C substituting for one Si atom at a depth of 1.6 Å in Ni/Si-terminated NiSi(010), indexed with b < a < c | rev-vdW-DF2 (remark: metastable, as a structure with a displaced host atom lies lower) | vertical position of C above the clean surface's outermost atoms: -1.74 Å | off-center displacement of C: 0.29 Å | shortest d(C–Ni): 1.86 Å | net charge on carbon (Bader partitioning): -0.71 e | maximal displacement magnitude among host atoms: 0.68 Å
Ga<sub>2</sub>O<sub>3</sub> in the amorphous state, O atom (bonded to 3 Ga; 3.14 Å from the defect) at an O vacancy (charge 0; the missing O was bonded to 3 Ga; nearest metals Ga at 1.3 Å, Ga at 1.8 Å, Ga at 1.9 Å, Ga at 3.2 Å and Ga at 3.4 Å) | HSE06 on r2SCAN geometries (remark: such values missed their lab check; a learned potential made the glass; includes a lasting rearrangement of the glass) | nuclear quadrupole coupling constant C_Q of ¹⁷O: 5.66 MHz